Simulation summary

According to HSE06 on r2SCAN geometries, an O atom (bonded to 2 In and 1 Zn; 3.93 Å from the defect) at an O vacancy (charge +2; the missing O was bonded to 3 In; nearest metals In at 2.1 Å, In at 2.2 Å, In at 2.2 Å, Zn at 3.0 Å and In at 3.2 Å) in amorphous InGaZnO4 (remark: such values missed their lab check; a learned potential made the glass) has a quadrupole coupling C_Q of ¹⁷O of 2.99 MHz.

According to HSE06 on r2SCAN geometries, an O atom (bonded to 3 In; to 4 In without the defect; 3.22 Å from the defect) at interstitial H (charge -1; as H on metal; nearest metals In at 1.8 Å, Ga at 1.9 Å, In at 2.8 Å, In at 3.0 Å and In at 3.2 Å) in In-Ga-Zn oxide (amorphous, 3:1:1 metal atomic ratio) (remark: such values missed their lab check; a learned potential made the glass; usually not the lowest form at this charge) has a quadrupole coupling C_Q of ¹⁷O of 3.03 MHz.

At the HSE06 on r2SCAN geometries level, an O atom (bonded to 2 Ga and 1 Zn; 3.08 Å from the defect) at interstitial H (charge -1; as H on metal; nearest metals Ga at 1.7 Å, Ga at 1.8 Å, Ga at 3.2 Å, Ga at 3.3 Å and Ga at 3.6 Å) in amorphous Ga-Zn-O with Ga:Zn = 2:1 (remark: such values missed their lab check; a learned potential made the glass; usually not the lowest form at this charge; includes a lasting rearrangement of the glass) shows a quadrupole coupling C_Q of ¹⁷O of -5.31 MHz.

According to HSE06 on r2SCAN geometries, an O atom (of a hydroxyl; neighbours Ga at 1.92 Å (which has 5 O), Zn at 2.07 Å (5 O); H at 0.971 Å; 0.97 Å from the defect) at interstitial H (charge -1; as a hydroxyl; nearest metals Ga at 2.4 Å, Zn at 2.5 Å, Zn at 2.5 Å, In at 2.6 Å and Ga at 2.8 Å) in In-Ga-Zn oxide (amorphous, 1:2:1 metal atomic ratio) (remark: such values missed their lab check; a learned potential made the glass; metals trap two of the electrons, and in HSE06 such forms are almost never as stable as charge +1; the sign means little, as η is near 1) has a quadrupole coupling C_Q of ¹⁷O of 7.09 MHz and a field-gradient asymmetry η of 0.78.

At the HSE06 on r2SCAN geometries level, an O atom (bonded to 3 In and 1 Ga; to 4 In without the defect; 2.51 Å from the defect) at interstitial H (charge -1; as a hydroxyl; nearest metals In at 2.5 Å, In at 2.7 Å, Zn at 2.7 Å, In at 2.8 Å and Ga at 3.0 Å) in In-Ga-Zn oxide (amorphous, 2:1:1 metal atomic ratio) (remark: such values missed their lab check; a learned potential made the glass; metals trap two of the electrons, and in HSE06 such forms are almost never as stable as charge +1; includes a lasting rearrangement of the glass) shows a quadrupole coupling C_Q of ¹⁷O of 1.32 MHz.

At the r²SCAN level, an O atom (bonded to 1 Ga and 2 Zn; 2.89 Å from the defect) at interstitial H (charge +1; as a hydroxyl; nearest metals Ga at 2.4 Å, Zn at 2.5 Å, Ga at 3.2 Å, In at 3.3 Å and In at 3.6 Å) in In-Ga-Zn oxide (amorphous, 1:1:2 metal atomic ratio) (remark: such values missed their lab check; a learned potential made the glass) shows a quadrupole coupling C_Q of ¹⁷O of 4.72 MHz and a field-gradient asymmetry η of 0.48.

At the r²SCAN level, an O atom (bonded to 2 In and 1 Ga; 3.50 Å from the defect) at an O vacancy (charge 0; the missing O was bonded to 3 In; nearest metals In at 1.7 Å, In at 1.9 Å, In at 2.6 Å, Ga at 3.4 Å and Ga at 3.5 Å) in amorphous In-Ga oxide (In:Ga = 1:1) (remark: such values missed their lab check; a learned potential made the glass) shows a quadrupole coupling C_Q of ¹⁷O of 4.36 MHz and a field-gradient asymmetry η of 0.82.

At the LAK on r2SCAN geometries level, an O atom (bonded to 2 Ga and 1 Zn at 1.81 to 1.94 Å) in amorphous In-Ga-Zn oxide (In:Ga:Zn = 1:4:1) (defect-free, quenched sample 2) (remark: such values missed their lab check; a learned potential made the glass) shows a quadrupole coupling C_Q of ¹⁷O of 4.48 MHz.

At the r²SCAN level, an O atom (bonded to 3 In and 1 Zn; 2.91 Å from the defect) at an O vacancy (charge 0; the missing O was bonded to 3 In and 1 Zn; nearest metals In at 1.8 Å, Zn at 2.4 Å, In at 2.6 Å, In at 2.7 Å and In at 3.0 Å) in amorphous In-Zn oxide (In:Zn = 5:1) (remark: such values missed their lab check; a learned potential made the glass; it may ionize in a larger cell) shows a quadrupole coupling C_Q of ¹⁷O of 1.30 MHz and a field-gradient asymmetry η of 0.53.

At the r²SCAN level, an O atom (bonded to 4 In at 2.14 to 2.31 Å) in amorphous In2O3 (undefected host, quenched structure no. 3) (remark: such values missed their lab check; a learned potential made the glass) shows a quadrupole coupling C_Q of ¹⁷O of 5.52 MHz and a field-gradient asymmetry η of 0.29.

According to LAK on r2SCAN geometries, an O atom (bonded to 2 In, 1 Ga and 1 Zn; 3.31 Å from the defect) at interstitial H (charge -1; as a hydroxyl; nearest metals Zn at 2.2 Å, Ga at 2.5 Å, Ga at 2.7 Å, In at 2.8 Å and Ga at 3.0 Å) in In-Ga-Zn oxide (amorphous, 1:3:2 metal atomic ratio) (remark: such values missed their lab check; a learned potential made the glass; it may ionize in a larger cell; metals trap two of the electrons, and in HSE06 such forms are almost never as stable as charge +1; includes a lasting rearrangement of the glass) has a quadrupole coupling C_Q of ¹⁷O of -3.10 MHz.

At the r²SCAN level, an O atom (bonded to 3 In and 1 Zn; 2.63 Å from the defect) at interstitial H (charge -1; as H on metal; nearest metals In at 1.9 Å, In at 1.9 Å, Ga at 2.8 Å, Ga at 2.9 Å and In at 3.2 Å) in In-Ga-Zn oxide (amorphous, 4:2:3 metal atomic ratio) (remark: such values missed their lab check; a learned potential made the glass; usually not the lowest form at this charge) shows a quadrupole coupling C_Q of ¹⁷O of -1.69 MHz and a field-gradient asymmetry η of 0.41.

At the r²SCAN level, an O atom (bonded to 3 Ga; 3.00 Å from the defect) at an O vacancy holding one H (charge -1; as H on metal; the missing O was bonded to 3 Ga; nearest metals Ga at 1.3 Å, Ga at 1.8 Å, Ga at 2.5 Å, Ga at 3.0 Å and Ga at 3.1 Å) in amorphous Ga2O3 (remark: such values missed their lab check; a learned potential made the glass; metals trap two of the electrons, and in HSE06 such forms are almost never as stable as charge +1) shows a quadrupole coupling C_Q of ¹⁷O of 4.44 MHz and a field-gradient asymmetry η of 0.66.

At the HSE06 on r2SCAN geometries level, an O atom (bonded to 1 In and 3 Zn at 1.92 to 2.12 Å) in In-Ga-Zn oxide (amorphous, 1:3:6 metal atomic ratio) (undefected host, quenched structure no. 3) (remark: such values missed their lab check; a learned potential made the glass) shows a quadrupole coupling C_Q of ¹⁷O of 3.11 MHz.

According to r²SCAN, an O atom (neighbours Zn at 1.92 Å (which has 4 O), In at 2.12 Å (6 O), In at 2.17 Å (6 O); 2.61 Å from the defect) at interstitial H (charge -1; as H on metal; nearest metals Zn at 1.7 Å, In at 1.7 Å, Zn at 2.5 Å, In at 3.1 Å and In at 3.3 Å) in In-Ga-Zn oxide (amorphous, 5:1:3 metal atomic ratio) (remark: such values missed their lab check; a learned potential made the glass; usually not the lowest form at this charge) has a quadrupole coupling C_Q of ¹⁷O of 4.67 MHz and a field-gradient asymmetry η of 0.15.

According to HSE06 on r2SCAN geometries, an O atom (bonded to 1 In, 2 Ga and 1 Zn; 3.49 Å from the defect) at interstitial H (charge +1; as a hydroxyl; nearest metals Ga at 2.4 Å, Ga at 2.5 Å, Ga at 2.8 Å, Ga at 2.8 Å and In at 3.2 Å) in In-Ga-Zn oxide (amorphous, 2:3:1 metal atomic ratio) (remark: such values missed their lab check; a learned potential made the glass; the sign means little, as η is near 1) has a quadrupole coupling C_Q of ¹⁷O of 3.87 MHz.

According to LAK on r2SCAN geometries, an O atom (bonded to 1 In and 2 Ga; 3.68 Å from the defect) at interstitial H (charge +1; as a hydroxyl; nearest metals Ga at 2.5 Å, Ga at 2.6 Å, Ga at 2.6 Å, In at 2.8 Å and In at 2.9 Å) in amorphous In-Ga-O with In:Ga = 2:1 (remark: such values missed their lab check; a learned potential made the glass) has a quadrupole coupling C_Q of ¹⁷O of 3.98 MHz.

At the HSE06 on r2SCAN geometries level, an O atom (bonded to 2 In and 2 Ga at 1.93 to 2.18 Å) in amorphous In-Ga-Zn oxide (In:Ga:Zn = 4:1:1) (defect-free, quenched sample 3) (remark: such values missed their lab check; a learned potential made the glass) shows a quadrupole coupling C_Q of ¹⁷O of -3.50 MHz.

At the r²SCAN level, an O atom (bonded to 1 In and 2 Ga at 1.81 to 2.21 Å) in amorphous In-Ga-O with In:Ga = 1:2 (undefected host, quenched structure no. 2) (remark: such values missed their lab check; a learned potential made the glass; the sign means little, as η is near 1) shows a quadrupole coupling C_Q of ¹⁷O of -4.64 MHz and a field-gradient asymmetry η of 0.91.

According to LAK on r2SCAN geometries, an O atom (bonded to 1 Ga and 2 Zn; 3.60 Å from the defect) at an O vacancy holding one H (charge -1; as H on metal; the missing O was bonded to 2 Ga and 2 Zn; nearest metals Ga at 1.8 Å, Zn at 2.6 Å, Zn at 2.8 Å, Zn at 3.3 Å and Zn at 3.4 Å) in amorphous Ga-Zn oxide (Ga:Zn = 1:2) (remark: such values missed their lab check; a learned potential made the glass; metals trap two of the electrons, and in HSE06 such forms are almost never as stable as charge +1; includes a lasting rearrangement of the glass) has a quadrupole coupling C_Q of ¹⁷O of 5.20 MHz.

At the LAK on r2SCAN geometries level, an O atom (bonded to 1 Ga and 3 Zn; 3.14 Å from the defect) at interstitial H (charge -1; as H on metal; nearest metals Zn at 1.6 Å, Zn at 1.7 Å, Zn at 2.2 Å, Zn at 2.8 Å and Zn at 3.2 Å) in amorphous Ga-Zn-O with Ga:Zn = 1:5 (remark: such values missed their lab check; a learned potential made the glass; usually not the lowest form at this charge; includes a lasting rearrangement of the glass) shows a quadrupole coupling C_Q of ¹⁷O of 2.62 MHz.

According to LAK on r2SCAN geometries, an O atom (bonded to 2 In, 1 Ga and 1 Zn; 2.75 Å from the defect) at interstitial H (charge -1; as H on metal; nearest metals In at 1.9 Å, In at 2.0 Å, In at 2.2 Å, Zn at 2.9 Å and In at 3.5 Å) in In-Ga-Zn oxide (amorphous, 5:1:6 metal atomic ratio) (remark: such values missed their lab check; a learned potential made the glass; usually not the lowest form at this charge; includes a lasting rearrangement of the glass) has a quadrupole coupling C_Q of ¹⁷O of 1.89 MHz.

At the HSE06 on r2SCAN geometries level, an O atom (bonded to 4 In; 3.44 Å from the defect) at interstitial H (charge +1; as a hydroxyl; nearest metals Ga at 2.7 Å, In at 2.8 Å, In at 2.8 Å, In at 2.8 Å and Zn at 2.9 Å) in In-Ga-Zn oxide (amorphous, 3:1:2 metal atomic ratio) (remark: such values missed their lab check; a learned potential made the glass; includes a lasting rearrangement of the glass) shows a quadrupole coupling C_Q of ¹⁷O of 2.71 MHz.